Compound & Space group & System & Functional & Remark & Average electron effective mass [m₀] & measured \\
\hline
monoclinic ordered Cs$_{0.5}$Rb$_{0.5}$I$_{4}$ & Pc, no. 7 & - & DFT-PBE & doubtful & 1.26 & - \\
monoclinic ordered AlAs$_{0.875}$Sb$_{0.125}$ & Pm, no. 6 & +2.4% uniaxial strain along [010], other dimensions held & DFT (LDA) & - & 0.13 & - \\
tetragonal K$_{3}$O$_{8}$Ta & I$\bar{4}$2m, no. 121 & - & DFT-PBEsol & - & 1.50 & - \\
cubic dimagnesium silicate (Mg$_{2}$SiO$_{4}$) & Fd$\bar{3}$m, no. 227 & -2.4% uniaxial strain along [110], other dimensions held & DFT-PBEsol & - & 0.39 & - \\
monoclinic AlLa$_{2}$LuO$_{6}$ & C2/m, no. 12 & -3.6% uniaxial strain along [010] & optB88-vdW & - & 0.90 & - \\
monoclinic hafnium(IV) chloride (HfCl$_{4}$) & P2/c, no. 13 & - & DFT-PBE & - & 2.59 & - \\
wurtzite boron monophosphide & - & +0.5% biaxial strain in the (0001) plane & DFT-r2SCAN & - & 0.34 & unstrained BP (zincblende, F-43m): electron mass = 0.67 m_e (300 K) \\
InGa3P2As2 & Pmm2 & +1% biaxial strain in the (001) plane, other dimensions held & GLLB-SC & - & 0.07 & - \\